Computed values

[r²SCAN+rVV10 with HSE06 band edges + a hydrogenic model with r²SCAN's band mass] 2H-MoS2 (space group P63/mmc), interstitial Na (remark: a lower state may be missing): (+1/0) CTL above the VBM = 1.39 eV, (+1/0) CTL below the CBM = 0.09 eV
[PBEsol] hexagonal Si2V (space group #180), Si randomly substituted for V, concentration 17% on the vanadium sublattice, 5.8 per 100 sites overall: root-mean-square displacement of atoms from their ideal lattice positions = 0.15 angstrom, largest principal strain against the perfect crystal at equal volume (in any cell, uncertain by up to 2 points) = 0.8 %
[PBEsol ΔSCF on r²SCAN geometries] alpha-quartz SiO2 (space group P3221), P on Si's site, charge +1, atom: O with 1 P at 1.53 Å and 1 Si at 1.67 Å, 1.5 Å from the defect (remark: such values missed their lab check): O 1s binding energy shift with respect to the pristine bulk = 2.36 eV
[r²SCAN on r²SCAN+rVV10 geometries] clean (110) surface of tungsten, I atom (bonded to Hf, and to 3 W of the surface; one of 2 alike) of intact adsorbed HfI4, coverage = 0.88/nm2 (remark: partly dissociated, with a bond stretched by over 18%): Bader charge on I in the ground state = -0.46 e, Bader atomic charge q(I) in the core-hole final state, hole charge counted = -0.12 e, Bader electrons gained by the adsorbate upon core-hole creation (overestimates the charge transfer) = 0.75
[ωB97X-D3(BJ)] gaseous SiHBr⁺, doublet, cation of: bromosilylene: harmonic normal-mode frequency no. 1 of 3 counted from the lowest = 533 cm⁻¹, harmonic normal-mode frequency no. 2 of 3 counted from the lowest = 642 cm⁻¹, harmonic normal-mode frequency no. 3 of 3 counted from the lowest = 2132 cm⁻¹
[HSE06 on r²SCAN+rVV10 geometries] freestanding ZrO2 membrane with (101) faces and 8 cation layers, derived from the polar oIII polymorph (Pca2_1), bulk polarization along c, pristine surfaces (remark: not checked against measurements): parent-crystal ΔE vs. bulk monoclinic (P21/c) = 62.7 meV per cation
[HSE06 on r²SCAN geometries] amorphous In-Ga-Zn-O (In:Ga:Zn = 2:1:3), O atom (bonded to 1 In and 3 Zn; 3.25 Å from the defect) at an O vacancy holding two H (charge +2; as one H on metal and a hydroxyl; the missing O was bonded to 1 In and 2 Zn; nearest metals Zn at 1.9 Å, In at 2.2 Å, Zn at 2.4 Å, In at 3.1 Å and Zn at 3.6 Å) (remark: such values missed their lab check; a learned potential made the glass): ¹⁷O C_Q = 3.55 MHz
[optB88-vdW//rev-vdW-DF2] decomposition of Al(CH3)* to Al* + CH3* over Ru(10-11) (remark: this method puts whole depositions too far uphill): energy change of the surface reaction, each species adsorbed on its own = -0.03 eV
[r²SCAN-D4/SMD//B3LYP-D4 with no outer waters] aqueous conversion of [Co(C2H8N2)(H2O)4]³⁺ (octahedral, singlet, ligand bound by 2 amine N) to [Co(C2H9N2)(OH)(H2O)4]³⁺ (octahedral, singlet, ligand bound by 1 amine N, protonated at amine N), balanced by liquid water; ligand, in any protonation state: ethylenediamine (remark: not checked against measurements): ΔG° at 25 °C = 29.9 kJ mol⁻¹
[DD-r²SCAN] baddeleyite-type HfO2, Mn incorporated on the Hf sublattice, ground-state structure at each charge state q (remark: the supercell may bias an open shell's anisotropy; not checked against measurements): biaxial strain coefficient of the formation energy ((001) plane, tensile strain positive) in charge state -2, Fermi energy at the valence-band maximum = -113 meV/%, dE_f/dε (uniaxial stress ∥ [100], tensile ε > 0, q = -2, EF = E_VBM) = -109 meV/%
[optB88-vdW//rev-vdW-DF2] SiH3F* → SiH2F* + H* on the Si-terminated TaSi2(10-12) surface (remark: the same calculation in rev-vdW-DF2 missed its lab check): energy barrier for the surface reaction from the adsorbed initial state = 0.09 eV, saddle-point energy with respect to the gaseous reactant = -0.74 eV
[RPBE//rev-vdW-DF2] reaction between adsorbed H2O and one oxygen adatom forming 2 surface-bound OH species on the (111) face of copper (remark: not checked against measurements): energy change of the surface reaction, each species adsorbed on its own = -0.26 eV
[HSE06 on r²SCAN geometries] amorphous form of InGaZnO4, O atom (bonded to 1 Ga and 2 Zn at 1.87 to 2.05 Å), non-defective cell, melt-quench realization 4 (remark: such values missed their lab check; a learned potential made the glass): ¹⁷O C_Q = 3.34 MHz
[HSE06] Al2O3/4H-SiC(0001) interface, Si atom (bonded to 1 H at 1.48 Å and 3 C at 1.88 Å; 0.9 Å into the 4H-SiC from the interface at the Si face (0001) of 4H-SiC) in a stack (remark: one small model of the interface): silicon partial atomic charge (IAO scheme, ground state) = 0.94 e
[ωB97M-V//ωB97X-D3(BJ)] gas-phase dissociation SnF4(SMe2)⁺ (in loosely held pieces) → SnF4 + Me2S⁺ (remark: not checked against measurements): energy of dissociation at 0 K = 0.27 eV
[r2SCAN] amorphous In-Ga-Zn-O (In:Ga:Zn = 1:3:2), O atom (bonded to 1 In, 1 Ga and 2 Zn at 1.86 to 2.32 Å), non-defective cell, melt-quench realization 5 (remark: such values missed their lab check; a learned potential made the glass): ¹⁷O C_Q = -2.89 MHz, electric-field-gradient (EFG) asymmetry η = 0.44